Computed values

[vdW-DF2] MoSSe (Cm), (100)-plane biaxial strain: +1.5%: hole conductivity effective mass (directional harmonic mean) = 0.777 m_e
[PBEsol] Sr2BiNbO6 (I4/m), P = 5 GPa: hole conductivity effective mass (directional harmonic mean) = 0.416 m_e
[PBEsol] In3BP4 (P-43m), P = 1 GPa (remark: doubtful): hole conductivity effective mass (directional harmonic mean) = 0.468 m_e
[vdW-DF-C09] Ga2O3 (P3121) (remark: doubtful): hole conductivity effective mass (directional harmonic mean) = 2.576 m_e